Calculated properties

At the r²SCAN ΔSCF on r²SCAN+rVV10 geometries level, a Cl atom (bonded to W, and to Co and Si of the surface) of intact adsorbed WOCl4 on CoSi$_2$(111) (bare, Si-Co-Si termination) (coverage 0.91 per nm²) (remark: not checked against measurements; partly dissociated, with a bond stretched by over 18%; at best metastable, as a reacted form is lower) shows a Cl 2p3/2 BE shift (after adding the work function of the surface without adsorbates, reference: Cl attached to W in WOCl$_4$ vapor) of -2.23 eV, a Cl 2p3/2 BE shift, initial-state part (adsorbate-free surface WF added, reference: Cl bonded to W in gas-phase WOCl$_4$) of 0.43 eV and a Cl 2p3/2 BE shift due to final-state effects, referenced to Cl bound to W in WOCl$_4$ vapor (WF of the adsorbate-free surface added to the BE) of -2.66 eV.
According to DFT (r2SCAN), an O atom (bonded to 2 Ga and 1 Zn; 2.36 Å from the defect) at an O vacancy (charge +2; the missing O was bonded to 2 Ga and 1 Zn; nearest metals Zn at 1.8 Å, Ga at 2.0 Å, Ga at 2.4 Å, Ga at 3.0 Å and Zn at 3.2 Å) in amorphous Ga-Zn mixed oxide with a molar Ga-to-Zn ratio of 1:1 (remark: not checked against measurements; a learned potential made the glass; without the cell's charged background, about 0.2 eV higher per unit of positive charge; with the core hole its sign may differ) has an O 1s BE shift (initial state only) vs. mean O BE of the defect-free film of -0.03 eV and an initial-state ΔBE(O 1s) vs. the same atom without the defect of 0.43 eV.
According to hybrid DFT (HSE06), N on Si's site with added H near the interface of SiO2 on Si0.75Ge0.25(001) strained to Si (2.4 Å into the Si0.75Ge0.25 from interface 1) (remark: one site in one model; this method missed its lab check) has an a$_{iso}$ (29Si, atom with the most spin, q = +1) of -131.9 MHz.
At the transition-state theory on r²SCAN+rVV10 level, the reaction Si-O + H2S → Si-SH + H-O of one molecule with one Si-O bond in organosilicate glass (SiCOH) with one methyl group to three Si (modelled as Si30C10O55H30) (at one 1.62 Å bond picked as typical, with the attacked Si bonded to 4 O, and the leaving O to 2 Si at an angle of 137° to the bond) (remark: not checked against measurements; the glass is a bond-switching model; may be several orders of magnitude too high; rough, as the saddle's unstable mode wasn't resolved; the attacked bond doesn't fully break; no tunnelling or back reaction) shows a log10 of the rate constant in s⁻¹ from the pre-reaction complex at 25 °C of -20.3 and a log10 of the reaction rate per bond in s⁻¹ at 25 °C, in equilibrium with the gas at 1 bar of -27.6.
At the DFT (r2SCAN) level, a Ga atom (with a share of the trapped electrons; neighbours O at 1.83, 1.87 and 1.89 Å; nearest metal Ga at 2.32 Å; 4.73 Å from the defect) at an O vacancy holding one H (charge -1; as H on metal; the missing O was bonded to 3 Ga; nearest metals Ga at 1.8 Å, Ga at 1.8 Å, Ga at 2.5 Å, Ga at 3.4 Å and Ga at 3.7 Å) in amorphous Ga-Zn mixed oxide with a molar Ga-to-Zn ratio of 5:1 (remark: not checked against measurements; a learned potential made the glass; metals trap two of the electrons; without the cell's charged background, about 0.2 eV higher per unit of positive charge; with the core hole its sign may differ) shows a Ga 1s BE shift (initial state only) vs. mean Ga BE of the defect-free film of -0.75 eV and an initial-state ΔBE(Ga 1s) vs. the same atom without the defect of -0.48 eV.
According to DFT (PBEsol), a kink in the A step (close-packed, with a square microfacet) on the (111) surface of Rh (space group Fm-3m) (unreconstructed, from the vicinal (15 13 23) surface with kinks 12.0 Å apart and terraces 8.7 Å wide, mean over the Rh atoms with 9 neighbours within 3.20 Å) has an outward displacement from the bulk position normal to the vicinal surface of -0.07 angstrom, a mean bond-length relaxation (d − d$_{bulk}$)/d$_{bulk}$ of -0.9 % and an ε$_d$ − E$_F$ (occupied states only) of -2.61 eV.
At the ωB97M(2) with measured sublimation enthalpies and rev-vdW-DF2's formation energy of the solid level, the reaction 5 Ti(CH3)Cl3(g) + 54 SiH2I2(g) → Ti5Si3(s) + 36 SiHI3(g) + 15 SiH3Cl(g) + 11 H2(g) + 5 CH4(g) (remark: the same calculation in ωB97M-V missed its lab check) shows a heat of reaction at 298 K (ΔH) of -6.06 eV.
According to harmonic transition-state theory on optB88-vdW//rev-vdW-DF2, the dissociation of H$_2$O* into OH* and H* on the Si-terminated NiSi$_2$(111) surface precovered with 15.6 Si atoms/nm² (1.15 nm² cell) (remark: the same calculation in rev-vdW-DF2 missed its lab check on clean surfaces' barriers; the surface itself rearranges) has a log10 of the rate constant of the forward reaction in s⁻¹ at 200 °C of 9.0, a log10 of the rate constant of the forward reaction in s⁻¹ at 300 °C of 9.3, a log10 of the rate constant of the forward reaction in s⁻¹ at 400 °C of 9.5 and a log10 of the reaction probability per gas-surface collision at 300 °C of -3.2.
According to DFT (PBEsol), palladium at the Σ17 (530)[001] symmetric tilt boundary of bcc Mo (one solute atom per 0.87 nm²) (remark: the same calculation in r2SCAN missed its lab check) has a solute segregation energy to the lowest-energy site from a substitutional site in bulk Mo (negative if bound) of -1.12 eV.
At the PBEsol on rescaled r²SCAN geometries level, interstitial argon diffusion in TiSi$_2$ (space group Cmcm) (on the way Ar takes a site of Si and pushes that atom out) (remark: not checked against measurements; the lowest interstitial has a host atom off its site, which may take a high barrier to reach; the small cell strains the interstitial, raising its energy; the small cell strains the saddle, raising its energy; the barrier within one plane is at rougher settings; one hop wasn't confirmed by a DFT saddle, so a barrier may be higher; a lower path may have been missed; reaching this path from the most stable site may cost more) shows a diffusion barrier in the (010) plane without zero-point correction of 0.99 eV and a ZPE-corrected (010) in-plane migration barrier (ZPE from r2SCAN) of 0.98 eV.
At the r²SCAN on HSE06 geometries level, the hafnium-aluminum pair (HfZr–AlZr) in baddeleyite (ZrO$_2$) (charge 0, spin 1/2, about C1 symmetry, nucleus: Hf with 7 O at 2.04 to 2.27 Å, part of the defect, 5.68 Å from the atom with the most spin) (remark: a lower, rearranged state exists) shows a Voronoi spin population of the atom of 0.000 electrons.
At the DFT (r2SCAN) level, the boron-arsenic pair (BGa–AsN) in alpha-GaN (charge +1, Cs symmetry, local vibrational mode: the 3rd highest of 7, mostly of atoms other than the defect's B, in a phonon gap) (remark: its lab check passed, but had no case like this) shows a harmonic ¹⁴N → ¹⁵N isotope shift for an N atom 1.57 Å from the defect B atom of -9.9 cm⁻¹.
According to PBEsol (partly with r²SCAN force constants) + T-matrix and Boltzmann transport, oxygen-site nitrogen (NO) in α-Ga$_2$O$_3$ (space group R-3c) (charge +5, N relaxed off the site, like an interstitial beside a vacancy, no free-carrier scattering, 1e20 defects/cm³) (remark: the same calculation in r2SCAN missed its lab check on dopants that give free carriers) has an average phonon-defect scattering rate at 1.5 THz due to the mass difference only of 0.00020 ns⁻¹, an average phonon-defect scattering rate at 2 THz due to the mass difference only of 0.00059 ns⁻¹, an average phonon-defect scattering rate at 3 THz due to the mass difference only of 0.0026 ns⁻¹, an average phonon-defect scattering rate at 4 THz due to the mass difference only of 0.0051 ns⁻¹, an average phonon-defect scattering rate at 6 THz due to the mass difference only of 0.0042 ns⁻¹ and an average phonon-defect scattering rate at 8 THz due to the mass difference only of 0.27 ns⁻¹.
According to HISS, an N dangling bond (backed by two Si) with added F near the interface of Si$_3$N$_4$ on the polar faces of Al$_{0.25}$Ga$_{0.75}$N (3.3 Å into the amorphous Si3N4 from interface 1, the metal face, (0001), of Al0.25Ga0.75N against Si3N4) (remark: one site in one model; the defect moves or rebonds away from this site; the site was built around H, so may be tight; a lower structure may be missing; the passivant doesn't stay bonded at the defect; not checked against measurements) has a F binding energy at fixed charge state q = -1 (free-atom reference, positive = bound) of 1.94 eV, a binding energy with respect to free atomic fluorine for a mid-gap Fermi level in Al$_{0.25}$Ga$_{0.75}$N (positive means favourable) of 1.94 eV and a binding energy relative to an isolated F atom with the Fermi level at the conduction band minimum of Al$_{0.25}$Ga$_{0.75}$N (positive = bound) of 4.13 eV.
According to G0W0@ωB97X-D3(BJ)//ωB97X-D3(BJ), gaseous YH(OMe)2 (name: hydridodimethoxoyttrium) (remark: not checked against measurements) has an ionization energy of occupied level 1, counted from the highest, degenerate levels grouped of 8.9 eV, an ionization energy of occupied level 2, counted from the highest, degenerate levels grouped of 10.3 eV, an ionization energy of occupied level 3, counted from the highest, degenerate levels grouped of 10.5 eV, an ionization energy of occupied level 4, counted from the highest, degenerate levels grouped of 14.4 eV, an ionization energy of occupied level 5, counted from the highest, degenerate levels grouped of 15.1 eV and an ionization energy of occupied level 6, counted from the highest, degenerate levels grouped of 15.2 eV.
At the r²SCAN with HSE06 band edges level, yttrium-site potassium (KY) in Al$_3$YN$_4$ (space group Cm) (an ordered alloy, in the growth that favours it most, with chemical potentials relative to the elements of 0 eV for K and -2.89 eV for Y) (remark: the host itself is unstable; the chemical potentials are unsure; an unsure finite-size correction; not checked against measurements) shows a defect formation energy of the +4 charge state for E$_F$ at the valence band edge of 1.62 eV.
According to DFT (PBEsol), Re at the Ru(0001)/bcc Ta(110) coincidence interface (one solute atom per 0.76 nm², matched at 6:5 surface cells, rotated by 19.5°, Ta strained by 0.2% and -1.8%) (remark: not checked against measurements; an idealized interface, with no sites tried inside the Ta) has a solute segregation energy to the lowest-energy site from a substitutional site in bulk Ru (negative if bound) of -0.06 eV.
According to optB88-vdW//rev-vdW-DF2, the decomposition of HF* to F* and H* on the (110) surface of Al$_3$Ti, Al-terminated and precovered with 15.0 F per nm² (1.4 nm² cell) (remark: the same calculation in rev-vdW-DF2 missed its lab check on clean surfaces' barriers; the layer has a lower arrangement that the search missed; the barrier may be too high, as the path starts above the reactants' lowest state; the surface itself rearranges; counts from the reactant's rearranged layer; the top may be too high, as its layer is in a higher form than the reactant's; may include a further rebuilding of the surface; a lower path, on which other bonds change too, may exist; the saddle is mainly another motion than the bond's breaking) has an E$_{TS}$ − E(gas-phase reactant) of 1.31 eV and a ΔE$_{TS}$ relative to the clean surface (gas-phase reference for both) of 1.42 eV.
According to rev-vdW-DF2 on r²SCAN+rVV10 geometries, the reaction Al-O + HF → Al-F + H-O of one molecule with one Al-O bond in amorphous MgAl2O4 (mean over 3 typical bonds) (remark: the same calculation in r2SCAN+rVV10 missed its lab check on reaction energies; a learned potential made the glass; the search is unsure in glasses with a metal; many such bonds gave no path; at some sites the attacked bond doesn't fully break; at some sites it includes a lasting rearrangement of the glass) has an E(product) − E(empty glass) − E(free molecule) of -0.23 eV.
According to ωB97M-V/SMD//B3LYP-D4, the aqueous cleavage of the Si-O bond of Si(CH3)(OH)2-OSiH3 (a cluster model of a low-k organosilicate) by water (helped by F⁻) (3 further explicit waters, etchant at 1 mol/L, associative path) (remark: this method missed its lab check; no saddle was found, so a constrained structure stands in for it) has an electronic energy of the first transition structure (Si–O formation accompanied by H transfer) measured from the reactants at infinite separation of 16.5 kJ/mol.
According to r²SCAN+rVV10, a 6-atom Ta cluster on bare rutile TiO2(110) (remark: depends on the slab's thickness; this method missed its lab check; reactions weren't searched for, so a lower one may exist) has a ΔE (surface-bond-breaking vs lowest-energy intact configuration) of -0.51 eV.
According to DFT (PBEsol), antipolar orthorhombic (Pbca) ZrO2 with Be on 3.12% of the cation sites and compensating vacancies on 1.56% of the O sites (clamped to the polar phase's (111) plane at +2% biaxial strain, in its own lowest orientation, one quasi-random Zr31BeO63 cell) (remark: not checked against measurements) has a shortest pseudocubic lattice parameter of 5.079 angstrom, an intermediate pseudocubic lattice parameter of 5.116 angstrom and a long-axis lattice parameter of the pseudocubic cell of 5.303 angstrom.
At the LAK on r²SCAN geometries level, a Ga atom (neighbours O at 1.85, 1.87, 1.91 and 2.20 Å; nearest metal Ga at 2.82 Å; 4.17 Å from the defect) at an O vacancy holding one H (charge 0; as H on metal; the missing O was bonded to 2 Ga and 1 Zn; nearest metals Ga at 1.6 Å, Zn at 1.8 Å, Ga at 3.0 Å, Zn at 3.3 Å and Ga at 3.4 Å) in amorphous Ga-Zn mixed oxide with a molar Ga-to-Zn ratio of 2:1 (remark: a learned potential made the glass; this form is never the stable one in HSE06) shows a s-orbital spin population in the atom's PAW sphere of 0.041 electrons, a n$_p$↑ − n$_p$↓ within the atomic PAW sphere of 0.048 electrons and a spin-up minus spin-down d occupation in the atom's PAW sphere of 0.013 electrons.
At the r²SCAN+rVV10 level, a gain peak (mostly the O-H stretch of OH bonded to Hf and Si; the higher in wavenumber of 2 such) in the infrared difference spectrum (after less before, reacting groups only, field normal to the surface, 20 cm-1 line width) of the step O-H* + HfCl4 → O-HfCl3* + HCl on OH-modified Si(111) with one Si–OH bond at every surface Si atom (1.2 nm² cell) (remark: an idealized termination; the product may have lower forms) shows a ν̃_harm of 3691 cm⁻¹.